Computed values

r²SCAN on HSE06 geometries gives the Vac_{Al} defect in θ-Al2O3 (charge -2, spin 1/2, on the Al site with 4 O at a mean 1.77 Å, about Cs symmetry, nucleus: Al with 4 O at 1.75 to 1.77 Å, 4.31 Å from the atom with the most spin, mean of 2 alike) (remark: the sign means little, as η is near 1) an e²qQ/h of ²⁷Al of 5.29 MHz.

DD-PBE0 on HSE06 geometries predicts that the Si_{N} defect in wurtzite AlN (charge +2, spin 3/2, about C3v symmetry, nucleus: Al with 4 N at 1.86 to 2.11 Å, 1 Si at 2.42 Å and 3 Al at 2.61 Å, 2.42 Å from the atom with the most spin) has an e²qQ/h of ²⁷Al of 12.5 MHz and a spin density integrated over the atom's Voronoi cell of 0.073 electrons.

r²SCAN on HSE06 geometries predicts that the Al_{Si}–C_{Si} pair in quartz (SiO2) (space group No. 154) (charge 0, spin 1/2, about C1 symmetry, nucleus: Al with 4 O at 1.70 to 1.84 Å, part of the defect, 3.62 Å from the atom with the most spin) has an e²qQ/h of ²⁷Al of 12.7 MHz and a spin density integrated over the atom's Voronoi cell of 0.000 electrons.